First-principles data

1. Zr2TaNbC2N2 [Pc], 2:2 superlattice: PBEsol density 9.202 g/cm³, mean distance to the nearest neighbour 2.217 Å, lattice constant a 5.539 Å, lattice constant b 6.368 Å, lattice constant c 5.515 Å, β of the conventional cell 109.4 °